Calculated properties

pristine Al(111), Al atom (in C2H6Al; bonded to 2 C, and to Al of the surface) of the adsorbed product of the step AlMe3 → AlMe2* + Me*, coverage = 0.91/nm2 by PBEsol ΔSCF on r2SCAN+rVV10 geometries (remark: its lab check passed, but had no case like this; the product may have lower forms) → EB(Al 2p3/2) (EF = 0, calibrated to one experimental line) 72.56 eV, Al 2p3/2 CLS relative to the substrate component -0.08 eV
the reaction CH3OH* → CH3O* + H* on Ru(0001) precovered with 1.9 (Cp) per nm², 1.59 nm² cell by r2SCAN+rVV10//rev-vdW-DF2 (remark: the same calculation in rev-vdW-DF2 missed its lab check on clean surfaces' barriers; the clean surface's cell may differ in width) → ΔETS relative to the clean surface (gas-phase reference for both) -0.11 eV
elementary step Si3H8* ⟶ SiH3SiH2* + SiH3* on NbSi2(10-12) (Si termination) precovered with 7.8 CH3/nm², in-plane cell area 1.53 nm² by r2SCAN+rVV10//rev-vdW-DF2 (remark: the same calculation in rev-vdW-DF2 missed its lab check on clean surfaces' barriers; the surface itself rearranges; it may split as it lands; the saddle has no imaginary mode on a rigid slab; the layer rearranges into a higher form than its reference, and a lower one may exist; may include a further rebuilding of the surface; further bonds break past the saddle) → Ea from the adsorbed reactant 1.18 eV
short-circuited Pt(111)/wurtzite AlN(0001)/Pt(111) capacitor, 8 cation planes thick, fcc Pt strained to fit the film, single domain, with 1/3 F added for each outermost cation at its top interface, polarized toward the top interface, planes counted from the interface that the polarization points away from by r2SCAN+rVV10 (remark: not checked against measurements; an electrode reconstructed) → mean Bader charge per cation in cation plane 7 2.40 e, mean Bader charge per cation in cation plane 8 2.36 e
ordered Hf0.5Zr0.5O2 in Pc, Ga_Hf–H_i center, polar orthorhombic phase, Hf and Zr in alternate (001) planes, charge +1, spin 1/2, about C1 symmetry, nucleus: Hf with 7 O at 2.02 to 2.23 Å, 2.02 Å from the atom with the most spin by PBEsol on HSE06 geometries (remark: a lower, rearranged state exists) → integrated spin magnetization in the atom's Voronoi volume -0.011 electrons
interstitial W in amorphous Si4O5N2, q = +2, EF = Eg/2 above the VBM, average of the lowest-energy sites of all cells by r2SCAN+rVV10 on r2SCAN geometries (remark: not checked against measurements; a learned potential made the glass) → incorporation energy with respect to bulk W 5.84 eV, solution energy relative to a free tungsten atom -2.52 eV
amorphous ternary oxide containing gallium and zinc in a mole ratio of 5 to 1, hydroxyl's H at interstitial H (charge +1) by DFT-r2SCAN (remark: such values missed their lab check, which had only other elements; a learned potential made the glass; some sites include a lasting rearrangement of the glass) → absolute ²H quadrupole coupling constant C_Q, averaged over the 4 sites where the attached O is coordinated by 1 Ga and 1 Zn 0.229 MHz
gaseous CrO2Et2, name: diethyldioxochromium by B2GP-PLYP-D3(BJ)//ωB97X-D3(BJ) (remark: not checked against measurements; spin-contaminated) → adiabatic ionisation potential (AIP) for forming the rearranged cation 8.43 eV, adiabatic electron affinity 1.64 eV, negative-ion vertical detachment energy 1.97 eV
Si in Fd-3m, Cr substituting for Si at the Lomer dislocation, Burgers vector 1/2⟨110⟩, line along ⟨110⟩, glide plane (001), core structure: 5/7 ring, one defect per 15.4 Å of line by DFT-r2SCAN (remark: not checked against measurements; the crystal between the cell's cores is strongly sheared) → bulk defect level (0/-1) above Ev 0.77 eV
monoclinic Ga2O3, Os_Ga, Ga site, CN = 6 (O), d_avg = 2.00 Å, M = 2 μB (q = +1), 1 μB (q = 0) by DFT-r2SCAN (remark: the host also self-traps holes; such values missed their lab check) → emission FWHM at 0 K for hole capture in charge state 0 0.51 eV
amorphous HfO2 bearing 6.7 OH groups per square nanometer, C atom (in C4H10AlO; bonded to 3 H and Al) of the adsorbed product of the step O-H* + AlMe2(OiPr) → O-AlMe(OiPr)* + CH4, coverage = 0.84/nm2 by r2SCAN+rVV10 (remark: one small patch, and a learned potential made the glass; the product may have lower forms) → distance from C to its nearest bonded H neighbour 1.09 Å, largest bond length d(C–H) 1.10 Å, interatomic distance between bonded C and Al atoms 1.95 Å, z coordinate relative to the highest non-hydrogen atom of the slab without adsorbate 1.0 Å
unpassivated GaAs(110) surface, reaction TiCl4 → TiCl3* + Cl* (dissociative adsorption), A = 1.35 nm² per surface cell by transition-state theory on HSE06-D3(BJ)//r2SCAN+rVV10 (remark: r2SCAN+rVV10 missed its lab check on barriers) → log10 of the rate constant in s⁻¹ from the adsorbed state at 100 °C 11.0, log10 of the rate constant in s⁻¹ from the adsorbed state at 200 °C 11.4, log10 of the rate constant in s⁻¹ from the adsorbed state at 300 °C 11.6, log10 of the rate constant in s⁻¹ from the adsorbed state at 400 °C 11.8
near-interface V_Al, SiO2 on the polar faces of Al0.25Ga0.75N, depth 5.9 Å into Al0.25Ga0.75N from interface 1 (metal-face Al0.25Ga0.75N(0001)/SiO2 interface), bonded to 4 N by DFT-r2SCAN (remark: one site in one model; the defect moves or rebonds away from this site; includes a wider rearrangement of the stack; not converged with the cell's size; an unsure charge correction; the same calculation in HSE06 missed its lab check) → Hubbard U of the defect level, U_eff, with q = +3 as the middle charge state 0.85 eV
the reaction AlCpI2* → AlI2* + (Cp)* on Al/Rh-terminated RhAl(110) by r2SCAN+rVV10//rev-vdW-DF2 (remark: the same calculation in rev-vdW-DF2 missed its lab check; an adsorbate's ring lies on the surface, and has nearly left its metal; the barrier may be far too high, as the path may not begin at the reactant's lowest pose; only an estimate, as no saddle converged) → Ea from the adsorbed reactant 0.34 eV
polar orthorhombic (Pca21) Hf0.5Zr0.5O2 with La on 3.12% of the cation sites, Gd on 3.12% of the cation sites and compensating vacancies on 1.56% of the O sites, stress-free, one quasi-random Hf15Zr15LaGdO63 cell, uniform polarization reversal with oxygen crossing the cation planes, through Pbcm by r2SCAN+rVV10 → average anion displacement relative to the cations 0.694 Å, path-averaged effective charge of an anion -2.03 e
complex formed between Al(CH3)2Cl and CF3 prior to the gas-phase abstraction yielding Al(CH2)(CH3)Cl and CHF3, spin-1/2 state by ωB97M-V//ωB97X-D3(BJ) (remark: not checked against measurements) → relative enthalpy at 298 K (vs. separated reactants) -14.6 kJ/mol
amorphous ternary oxide containing gallium and zinc in a mole ratio of 2 to 1, Ga atom (neighbours O at 1.83, 1.85, 1.88 and 1.93 Å; nearest metal Zn at 2.92 Å; 3.78 Å from the defect) at an O vacancy (charge +1; the missing O was bonded to 3 Ga; nearest metals Ga at 1.6 Å, Ga at 2.1 Å, Ga at 2.2 Å, Ga at 3.1 Å and Zn at 3.3 Å) by DFT-r2SCAN (remark: not checked against measurements; a learned potential made the glass; this method's Ga and In couplings were 30 to 70% too small in two measured radicals; the isotropic part lacks core polarization; this form is never the stable one in HSE06) → ⁶⁹Ga isotropic hyperfine coupling constant 48.5 MHz, gallium-69 principal hyperfine value of least magnitude 45.4 MHz, principal value of A(⁶⁹Ga) with the second-largest magnitude 45.6 MHz, largest-magnitude principal component of the gallium-69 hyperfine interaction 54.6 MHz
amorphous InGaZnO4 of low density (5.24 g/cm³), O atom (bonded to 1 In and 2 Ga; 2.52 Å from the defect) at an O vacancy with one H 2.1 Å away (charge -1; as H on metal; the missing O was bonded to 2 Ga and 1 Zn; the metals nearest to the vacant site are Ga at 1.4 Å, Ga at 1.4 Å, Zn at 1.9 Å, Ga at 3.8 Å and In at 3.8 Å) by DFT-r2SCAN (remark: such values missed their lab check; a learned potential made the glass; metals trap two of the electrons, and in HSE06 such forms are almost never as stable as charge +1) → nuclear quadrupole coupling constant C_Q of ¹⁷O 4.93 MHz, electric-field-gradient (EFG) asymmetry η 0.38
wurtzite AlN, C_Al, spin magnetic moments of 1 and 0 μB in charge states +2 and +1, respectively by DFT-HSE06 (remark: one vibration describes it poorly; from an extrapolated curve; such barriers missed their lab check, and real ones can be far lower) → activation barrier for capture of a hole at charge +1, Marcus model 0.34 eV
gas-phase dissociative ionization e⁻ + MoCpCl(CO) → MoCpCl⁺ + CO + 2 e⁻ by CCSD(T)//ωB97X-D3(BJ) (remark: not checked against measurements; some of this molecule's thresholds have a large triples correction) → thermodynamic energy threshold E_thr at 0 K 7.96 eV
Re in P63/mmc, Nb solute by optB86b-vdW on r2SCAN geometries (remark: the same calculation in r2SCAN missed its lab check on differences between solutes) → Q_vac (equilibrium, from the most stable site) 4.73 eV
alpha-GeSe in Pnma, Er on Ge's site by r2SCAN+rVV10 → minimum Er–Se interatomic distance in charge state +1 2.84 Å, magnitude of the Er displacement from its lattice site for defect charge +1 0.61 Å
protolytic elimination of HCl from RhClF2 + HF to form RhF3 in the gas phase by collision-limit rate theory on r2SCAN-D4//ωB97X-D3(BJ) (remark: the same calculation in ωB97M-V missed its lab check on rates; no saddle was found, and the real rate may be far lower) → upper limit to log₁₀ k at 100 °C (high-pressure limit, k in cm³ molecule⁻¹ s⁻¹) -20.3, upper limit to log₁₀ k at 200 °C (high-pressure limit, k in cm³ molecule⁻¹ s⁻¹) -17.9, upper limit to log₁₀ k at 300 °C (high-pressure limit, k in cm³ molecule⁻¹ s⁻¹) -16.3, upper limit to log₁₀ k at 400 °C (high-pressure limit, k in cm³ molecule⁻¹ s⁻¹) -15.2
TiN(111) terminated by a full O layer in the next N positions, with H bound to one O in three, band of the Mo-Cl stretch of Cl bonded to Mo (mixed with the motion of the slab's own bonds; one mode per cell) at the reacting site after the step O-H* + MoO2Cl2 → O-MoO2Cl* + HCl, in-plane cell area of 0.9 nm² by rev-vdW-DF2 (remark: such values missed their lab check in r2SCAN+rVV10; an idealized termination; the product may have lower forms) → harmonic normal-mode frequency 427 1/cm
2H-MoSe2 (P63/mmc) with Sb on 6.25% of the Se sites (2.0×10²¹ cm⁻³), bulk layered crystal, periodic array of neutral dopants, at the undoped r2SCAN+rVV10 lattice, no spin-orbit coupling by LAK on r2SCAN+rVV10 geometries (remark: not checked against measurements) → energy of the conduction valley at 0.25 along K→H above the CBM, undoped host 0.172 eV, change on doping of the conduction-band valley energy at 0.25 from K to H relative to EC 0.067 eV, depth of the K hole valley below the top of the valence band in the undoped host 0.315 eV
antipolar orthorhombic (Pbca) Hf0.5Zr0.5O2 with Ti on 12.5% of the cation sites, clamped to the polar phase's (001) plane at 0% biaxial strain, in its own lowest orientation, one quasi-random Hf14Zr14Ti4O64 cell by r2SCAN+rVV10 (remark: not checked against measurements) → ΔE relative to the polar Pca2_1 film -8.4 meV per formula unit
H diffusion along the coincidence interface of Rh(111) with N-terminated wurtzite AlN(000-1), commensurate 4:3 interface supercell, rotated 30°, AlN strained -0.1%/-0.1% by DFT-PBEsol (remark: the same calculation in r2SCAN missed its lab check; an idealized interface) → energy of substitutional H relative to the lowest-energy H configuration there 0.21 eV, relative energy of interstitial H, referenced to the most stable H state there 0.00 eV
V2AlC in P63/mmc, N bound to the V vacancy, N adjacent to 3 Al and 2 V, including the cost of creating the V vacancy, relative to gas-phase N2 and pure vanadium by DFT-r2SCAN (remark: not checked against measurements) → E_sol (no ZPE) 2.86 eV, dissolution energy including zero-point vibrational energy 2.89 eV
structurally distorted (100)-oriented cubic TaN with a bare surface, F atom (bonded to Ta of the surface) of reacted CH3F (split into CH3 (on Ta) and F (on Ta)), coverage = 0.65/nm2 by r2SCAN ΔSCF on r2SCAN+rVV10 geometries (remark: its lab check passed, but had no case like this; the thin slab distorts; the surface is metastable, as it has a lower form; the slab is probably too thin, so it may be 0.4 eV off; other products may be lower) → EB(F 1s) (EF = 0, calibrated to one experimental line) 684.32 eV
protolytic elimination of C2H6 from Al(C2H5)(CH3O)2 + CH3OH to form Al(CH3O)3 in the gas phase by r2SCAN-D4//ωB97X-D3(BJ) → H(products) − H(reactants) at 298 K -139.7 kJ/mol
W single adatom on graphene, 1.5% biaxial stretch by r2SCAN+rVV10 (remark: this method missed its lab check on metal adatoms; functionals disagree on its spin) → atomic adsorption energy with respect to the isolated atom (negative means binding) -0.673 eV
amorphous In-Ga-Zn oxide (In:Ga:Zn = 1:4:1), Ga atom (with a share of the trapped electrons; neighbours O at 1.88, 1.92 and 2.06 Å; nearest metal Ga at 2.47 Å; 1.7 Å from the defect) at an O vacancy holding one H (charge -1; as H on metal; the missing O was bonded to 2 Ga and 1 Zn; nearest metals Ga at 1.3 Å, Ga at 1.7 Å, Zn at 2.1 Å, Ga at 3.0 Å and Ga at 3.5 Å) by HSE06 ΔSCF on r2SCAN geometries (remark: not checked against measurements; a learned potential made the glass; metals trap two of the electrons, and in HSE06 such forms are almost never as stable as charge +1; without the cell's charged background, about 0.2 eV higher per unit of positive charge) → XPS chemical shift ΔEb of the Ga 2p level relative to its mean in the defect-free film -0.64 eV